Computed values

With HSE06-D3(BJ)//r²SCAN+rVV10, we obtain for the reaction H(g) + H* → H2(g) (abstraction by a radical) at a surface C atom on H-covered diamond(111) (0.88 nm² cell) (remark: r2SCAN+rVV10 missed its lab check on barriers) a ΔE‡ (from the adsorbed state) of 0.13 eV, an E_TS relative to separated reactants of 0.14 eV, an energy barrier of the reverse surface reaction, from adsorbed products of 0.29 eV and an effective energy barrier including the desorption step (largest climb from any state to any later state) of 0.14 eV.

Calculations on the reaction OH(surface) + HCl(g) → Cl(surface) + H2O(g) on hydroxylated bixbyite Y2O3(111), with 3.1 bridging OH per nm², after replacing 0.5 OH per nm² by Cl (1.94 nm² cell) with (RPA+rSE)@PBEsol//r²SCAN+rVV10 (remark: not checked against measurements; rSE may overbind here) yield a mean reaction energy between zero coverage and this coverage of -0.97 eV.

With TASK on r²SCAN geometries, we obtain for SiGe:P (F-43m, N_P = 8.7×10²⁰ cm⁻³, 3.7% of Ge sites) (long-range-ordered alloy, regularly spaced neutral dopants, constrained to the pristine r2SCAN cell, no SO coupling) (remark: not checked against measurements) an electron Fermi energy (E_F − E_c) with the donors replaced by host atoms and their electrons compensated by jellium of 0.263 eV.

Calculations on a surface N atom (bonded to 2 H and Si, and to In of the adsorbate; 0.9 Å below the adsorbate-free surface's top heavy atom) beside intact adsorbed InMe3 on non-crystalline Si₃N₄ functionalized with NH₂ at 4.3 groups/nm² and NH at 4.3 groups/nm² (adsorbate coverage of 0.86 per nm²) with PBEsol ΔSCF on r²SCAN+rVV10 geometries (remark: its lab check passed, but had no case like this; one small patch, and a learned potential made the glass; the surface is metastable, as it has a lower form; at best metastable, as a reacted form is lower) yield a BE(N 1s) relative to E_vac of the surface prior to adsorption (single-line experimental calibration) of 402.81 eV and a ΔE_B(N 1s) relative to the substrate line of 1.64 eV.